First-principles data

According to r²SCAN+rVV10, the ligand transfer F* + NbCl5 → Cl* + NbFCl4, which hands Cl to a top Al atom (originally bonded to 6 F) on α-AlF3(01-12) at its sixfold site (1.92 nm² cell) (remark: not checked against measurements) has an E(most strongly bound state found) − E(separated reactants) of -2.08 eV and an energy of the separated products relative to the most strongly bound state found of 2.19 eV.